First-principles data

We ran ωB97M-V/SMD//B3LYP-D4 on the second transition state in the aqueous cleavage of the Si-Si bond of Si(OSiH3)(SiH3)2-SiH3 (a cluster model of silicon under its native oxide) by HF (3 further explicit waters, etchant at 1 mol/L, associative path; at this point: Si-Si breaks and 2 H transfers) and found that its Si-Si Wiberg bond order (bond to the leaving group) is 0.09, its intrinsic atomic orbital charge on the central Si is 1.05 e and its intrinsic atomic orbital charge on the leaving Si is -0.22 e.